Compound, Case, Functional, Remark, Hf 4f7/2 BE shift vs. Hf coordinated by 4 N in a free TDMAH molecule [eV]
bare monoclinic HfO2(-111), "Hf atom (in C4H12HfN2; bonded to 2 N, and to 3 O of the surface) of the adsorbed product of the step Hf(NMe2)3* → Hf(NMe2)2* + NMe2* (earlier: Hf(NMe2)4 dissociates at its bond to NMe2), coverage 0.76 per nm²", HSE06 ΔSCF on r2SCAN+rVV10 geometries, not checked against measurements; the product may have lower forms; less sure for a transition metal in a compound, 0.61